DFT (PBE) run on orthorhombic LaBaLi2Ge3 (Cmcm) finished: mass density = 5.04 g/cm³, decomposition energy ΔEd (compound minus competing phases) = 42 meV atom⁻¹, cohesive energy Ec = 3.52 eV atom⁻¹, total density of states (TDOS) at EF = 0.46 per eV per atom
r2SCAN meta-GGA run on orthorhombic NaGe2N3 (Cmc21) finished: mass density = 4.78 g/cm³, cohesive energy Ec = 4.21 eV atom⁻¹
r2SCAN meta-GGA run on HfO2: polar orthorhombic HfO2 with 1 Sr and 2 H added, and 1 Hf and 1 O removed, in charge state +1, structure 6f47f4 finished: energy relative to the starting structure = -0.08 eV
r2SCAN+rVV10 run on monoclinic NaN3 (C2/m), (3 1 -1)-oriented surface finished: surface energy per unit area = 0.36 J/m²
r2SCAN meta-GGA run on monoclinic UPbBa2O6 (P21/c) finished: E_f = -2.92 eV atom⁻¹
r2SCAN meta-GGA run on orthorhombic RhCaGe (Pnma), (1 0 1)-oriented surface finished: electron work function = 2.58 eV
r2SCAN meta-GGA run on tetragonal MgCl2 (I-42d) finished: mass density = 1.83 g/cm³, decomposition energy ΔEd (compound minus competing phases) = 106 meV atom⁻¹, cohesive energy Ec = 3.49 eV atom⁻¹; vs measured: MgCl2 (R-3m): cohesive energy 1032.4 kJ/mol (298 K); MgCl2 (rhombohedral, R-3m): density 2.32 g/cm³
HSE (33% exact exchange) defect energies in mass action run on crystal of GaAs grown at anion share 0.5 and a temperature of 850 °C, with beryllium doping of 10^19.85 per cm³ finished: decimal logarithm of the hole number density per cubic centimetre = 19.85, thermodynamic supersaturation = -0.0941 eV
HSE06 hybrid DFT run on monoclinic MoO2Cl2 (Cc) finished: calculated band gap Eg = 3.16 eV
DFT-LDA run on rhombohedral Mo5V2S13 (R3) finished: largest local moment = 1.47 Bohr magnetons, magnetisation μ0M = 0.00 T, energy change from FM to the most stable non-FM ordering = -2 meV per magnetic atom
r2SCAN+rVV10 run on tetragonal RuLaP (P4/nmm) finished: cell volume per atom = 21.6 Å3/atom
r2SCAN+rVV10 run on rhombohedral BiSCl (R-3m), (10-14)-oriented surface (remark: perhaps lowered by a distortion) finished: surface energy per unit area = 0.29 J/m²
G0W0@r2SCAN run on orthorhombic Be2ZnO3 (Cmc21) finished: smallest vertical quasi-particle gap at the G₀W₀ level with an r²SCAN reference = 6.87 eV, lowest direct bandgap relative to the fundamental bandgap (one-shot GW from r2SCAN) = 0.12 eV
vdW-DF-cx run on rhombohedral RhTeBr (R-3m) finished: E_f = -0.41 eV atom⁻¹
r2SCAN meta-GGA run on triclinic RuB4S4 (P1), (1 1 0)-oriented surface (remark: may be polar) finished: surface energy per unit area = 0.74 J/m²
r2SCAN meta-GGA run on orthorhombic NiAgF4 (Cmmm) finished: E_f = -1.75 eV atom⁻¹